Calculated properties

Compound  Symmetry  Theory  Remark  Mixing enthalpy with respect to Cmmm Nb$_{4}$PdIn and Cmmm Hf$_{4}$PdIn [meV per atom]
HfNb$_{3}$PdIn  P1, no. 1  r²SCAN  doubtful: the cell and its end members may not have kept one structure  41.50